| Crystal | Space group | Functional | Result |
|---|---|---|---|
| In3AsP2 | Cc | HSE06 with spin-orbit coupling where it matters, at 300 K | density-of-states mass of the holes in HSE06 0.66 mₑ |
| AgTiF6 | P-1 | HSE06 hybrid DFT | birefringence at 193 nm on HSE06's bands 0.176; refractive index at 193 nm on HSE06's bands 1.88 |
| RbSc5Te8 | C2/m | Meep, on r²SCAN+rVV10 with the gap of HSE06 | wire-grid extinction ratio at 193 nm 22.8 dB; wire-grid transmittance at 193 nm 28 % |
| Lu2Co12P7 | P-6 | r2SCAN meta-GGA | density 8.71 g/cm³; energy above competing phases 1 meV/atom; cohesive energy 4.97 eV/atom; states at Fermi level 0.37 per eV per atom |